Calculated properties

r2SCAN predicts that an O atom (bonded to 1 In, 1 Ga and 1 Zn; to 1 In, 2 Ga and 1 Zn without the defect; 3.01 Å from the defect) at interstitial H (charge +1; as a hydroxyl; nearest metals Zn at 2.2 Å, Ga at 2.4 Å, Zn at 2.6 Å, Zn at 2.7 Å and In at 2.7 Å) in InGaZnO₄ (amorphous, quench rate = 270 K/ps) (remark: such values missed their lab check; a learned potential made the glass) has a quadrupole coupling C_Q of ¹⁷O of 3.40 MHz and a field-gradient asymmetry η of 0.18.
r2SCAN with semicore states predicts that an O atom (bonded to 3 In and 1 Ga at 1.94 to 2.25 Å) in a-In–Ga–Zn–O with cation ratio In:Ga:Zn = 4:1:1 (defect-free, quenched sample 1) (remark: such values missed their lab check; a learned potential made the glass) has a quadrupole coupling C_Q of ¹⁷O of 1.64 MHz.